rev-vdW-DF2//r2SCAN+rVV10 predicts that MoF6 adsorbed on a full inhibitor layer of ethanol (bound by EtOH → C2H5O* + ½ H2; 5.9 per nm²) on clean (110) surface of molybdenum (1.54 nm² cell) (remark: not checked against measurements; the adsorbed precursor is ionized, so this holds only at about one per cell) has an adsorption energy for molecular (undissociated) adsorption, negative if favourable of -1.98 eV.
transition-state theory on optB88-vdW//r2SCAN+rVV10 gives the reaction RuO4 → RuO3* + O* at a full inhibitor layer of acetic acid (bound by AcOH → C2H3O2* + ½ H2; 7.6 per nm²) on clean (0001) surface of ruthenium (1.57 nm² cell, gas at 10 Pa) (remark: not checked against measurements; each molecule is taken to wait as the bound ion; from a constrained structure, not a true saddle; the adsorbed precursor is ionized, so this holds only at about one per cell; the inhibitors move aside, over an unknown barrier; the top may be a constrained point on the way into the layer; with estimated vibrations) a log10 of the forward rate constant from the adsorbed state (s⁻¹) at 250 °C of -2.4.
transition-state theory on r2SCAN+rVV10 predicts that H2O adsorbed on a full inhibitor layer of butyltrihydroxysilane (bound by Si(nBu)(OH)3 + OH* → SiC4H11O3* + H2O; 4.2 per nm²) on non-crystalline HfO2 with 6.7 surface OH groups per square nanometer (1.19 nm² cell) (remark: this method missed its lab check on layers' densities and losses; one patch of a glass that a learned potential made; the reference surface relaxed to a lower form) has a kB T² d ln k_des/dT for molecular desorption at 250 °C of 0.77 eV, a log10(A_des / s⁻¹) for molecular desorption at 250 °C of 16.4, a log10[k_des,mol (s⁻¹)] at 150 °C of 7.2, a log10[k_des,mol (s⁻¹)] at 250 °C of 9.0, a log10[k_des,mol (s⁻¹)] at 350 °C of 10.1 and a log10[k_des,mol (s⁻¹)] at 450 °C of 11.0.
optB88-vdW//r2SCAN+rVV10 predicts that the reaction [C4H9S]* + MoO2Cl2 → Cl* + [C4H9S]MoO2Cl at a full inhibitor layer of butanethiol (bound by BuSH → C4H9S* + ½ H2; 5.6 per nm²) on clean (100)-oriented TiN surface (1.78 nm² cell) (remark: not checked against measurements; from a constrained structure, not a true saddle; the reference layer relaxed to a lower form; the top may be a constrained point on the way into the layer) has a ΔETS (vs. separated reactants) of 1.02 eV.
ωB97M-V//r2SCAN+rVV10 predicts that the reaction O-H* + Ru(dmbd)(CO)3 → O-Ru(CO)3(dmbd·H)* (Ru(dmbd)(CO)3 = tricarbonyl(2,3-dimethylbutadiene)ruthenium) on (0001) facet of hexagonal La2O3 bearing 10.0 hydroxyl (OH) groups per square nanometer (1.20 nm² cell) (remark: not checked against measurements; other bonds change too; the slab has a lower form; the surface has many forms, and lower ones may exist) has a reaction energy to the adsorbed products, relative to the separated reactants of 0.70 eV.
optB88-vdW//r2SCAN+rVV10 gives the reaction HfCl4 → HfCl3* + Cl* at a full inhibitor layer of 1-hexene (bound by BuCHCH2 → C6H11* + ½ H2; 2.7 per nm²) on clean (111) surface of copper (1.48 nm² cell) (remark: not checked against measurements; the inhibitors move aside, over an unknown barrier) a reaction energy to the adsorbed products, relative to the separated reactants of -0.77 eV.
ωB97M-V//r2SCAN+rVV10 gives the reaction O-H* + Ru(tmm)(CO)3 → O-Ru(CO)3(tmm·H)* (Ru(tmm)(CO)3 = tricarbonyl(trimethylenemethane)ruthenium) at a full inhibitor layer of (dimethylamino)trimethylsilane (bound by SiMe3(NMe2) + H* → SiC3H9* + C2H7N; 2.5 per nm²) on α-cristobalite SiO2(101) slab terminated by single silanols at a coverage of 4.9 nm⁻² (1.63 nm² cell) (remark: not checked against measurements; from a constrained structure, not a true saddle) a ΔETS (vs. separated reactants) of 1.72 eV, an activation barrier relative to the adsorbed state of 2.24 eV and an inhibitor-induced shift in transition-state energy (inhibited minus uninhibited surface, each at its best site) of 0.99 eV.
transition-state theory on optB88-vdW//r2SCAN+rVV10 predicts that the reaction HfCl4 → HfCl3* + Cl* at a full inhibitor layer of butanethiol (bound by BuSH → C4H9S* + ½ H2; 5.3 per nm²) on W(110) + (2×1)-O(3-fold hollow) at θ = 1/2 (1.70 nm² cell, gas at 10 Pa) (remark: not checked against measurements; from a constrained structure, not a true saddle; the final products' energy is unknown; with estimated vibrations) has a log10 of the site-normalized net reaction rate in s⁻¹ at 150 °C, with competing channels neglected of -53.5, a log10 of the site-normalized net reaction rate in s⁻¹ at 250 °C, with competing channels neglected of -43.4 and a log10 of the site-normalized net reaction rate in s⁻¹ at 350 °C, with competing channels neglected of -36.4.
transition-state theory on r2SCAN+rVV10 (no better than guessing on published processes) gives the initial uptake of bis(2,4-dimethylpentadienyl)ruthenium with no inhibitor on bare Ru(0001) versus amorphous Si3N4 with 4.3 NH2 and 4.3 NH per nm² (precursor at 10 Pa) (remark: this method missed its lab check on sticking probabilities; first steps on ideal surfaces, not a film's selectivity; one patch of a glass that a learned potential made; the slab has a lower form; this approach missed its lab check on selectivity; uptake on Ru(0001) may be too high; uptake on Si3N4 may be too high) a base-10 logarithm of the uptake rate on Ru(0001) relative to Si3N4 at 150 °C of 9.5, a base-10 logarithm of the uptake rate on Ru(0001) relative to Si3N4 at 250 °C of 8.9 and a base-10 logarithm of the uptake rate on Ru(0001) relative to Si3N4 at 350 °C of 8.4.
transition-state theory on rev-vdW-DF2//r2SCAN+rVV10 predicts that the reaction [C8H18O3P]H* + MoCl5 → [C8H18O3P]MoCl4* + HCl at a full inhibitor layer of octylphosphonic acid (bound by OctPO3H2 → OctPO3H2*; 4.5 per nm²) on non-crystalline Al2O3 with 7.2 surface OH groups per square nanometer (1.11 nm² cell, gas at 10 Pa) (remark: not checked against measurements; from a constrained structure, not a true saddle; one patch of a glass that a learned potential made; the reference layer relaxed to a lower form; the slab has a lower form; with estimated vibrations) has an activation energy of the reaction from the adsorbed state, from the local Arrhenius slope at 400 °C of 2.70 eV, a log10 of the forward rate constant from the adsorbed state (s⁻¹) at 400 °C of -9.9 and a log10 of the reaction probability per surface collision at 400 °C of -24.8.
transition-state theory on optB88-vdW//r2SCAN+rVV10 predicts that the reaction [C4H9S]* + HfCl4 → Cl* + [C4H9S]HfCl3 at a full inhibitor layer of butanethiol (bound by BuSH → C4H9S* + H*; 3.6 per nm²) on CoSi2(111) (bare, Si-Co-Si termination) (1.10 nm² cell, gas at 10 Pa) (remark: not checked against measurements; from a constrained structure, not a true saddle; with estimated vibrations) has an activation energy of the reaction from the adsorbed state, from the local Arrhenius slope at 250 °C of 0.73 eV, a log10 of the forward rate constant from the adsorbed state (s⁻¹) at 250 °C of 5.6 and a log10 of the reaction probability per surface collision at 250 °C of -6.6.
r2SCAN+rVV10 predicts that the reaction C4H9S* + H2O → BuSH + OH* at a full inhibitor layer of butanethiol (bound by BuSH + OH* → C4H9S* + H2O; 5.7 per nm²) on OH-terminated wz-CoO(0001), 5.7 bridge-bonded OH per nm², a model for cobalt's native oxide (1.40 nm² cell) (remark: this method missed its lab check on layers' densities and losses) has a ΔETS (vs. separated reactants) of 0.12 eV, a reaction energy to the adsorbed products, relative to the separated reactants of -0.08 eV, a ΔEr for non-interacting reactants going to non-interacting products of 1.37 eV, an energy of the separated products relative to the separated reactants, with surface annealing of 0.77 eV and a reaction energy for desorption of the gaseous product of 1.45 eV.
transition-state theory on rev-vdW-DF2//r2SCAN+rVV10 predicts that the reaction Ru(EtCp)(NC4H4) → Ru(EtCp)* + NC4H4* (Ru(EtCp)(NC4H4) = (ethylcyclopentadienyl)(pyrrolyl)ruthenium) on bare Pt(111) (1.07 nm² cell, gas at 10 Pa) (remark: this method missed its lab check on sticking probabilities; a lower, reacted state exists; its electronic state is in doubt; with estimated vibrations) has a log10 of the forward rate constant from the adsorbed state (s⁻¹) at 250 °C of 7.5.
r2SCAN+rVV10 gives the reaction MoO2Cl2 → MoO2Cl2* (between the inhibitors) at a full inhibitor layer of butanethiol (bound by BuSH → C4H9S* + H*; 4.4 per nm²), less one molecule per cell, on bare Pnma-NiSi(010) (b < a, c) (1.13 nm² cell) (remark: not checked against measurements; other bonds change too; the reference layer relaxed to a lower form; the slab has a lower form) a reaction energy to the adsorbed products, relative to the separated reactants of -2.75 eV.
transition-state theory on rev-vdW-DF2//r2SCAN+rVV10 predicts that H2 adsorbed on a full inhibitor layer of butylphosphonic acid (bound by BuPO3H2 + OH* → PC4H10O3* + H2O; 1.4 per nm²) on OH-terminated a-WO3 (4.1 OH/nm²) as a model for tungsten native oxide (1.46 nm² cell, gas at 10 Pa) (remark: r2SCAN+rVV10 missed its lab check on layers' densities and losses; one patch of a glass that a learned potential made) has a log₁₀ of the equilibrium fractional surface coverage of the undissociated molecule at 250 °C, reactions excluded of -8.2.
optB88-vdW//r2SCAN+rVV10 predicts that the reaction RuO4 → RuO2* + O* + O* on bare TiC(100) (1.21 nm² cell) (remark: not checked against measurements; the path was followed in a higher electronic state) has a reaction energy to the adsorbed products, relative to the separated reactants of -5.30 eV.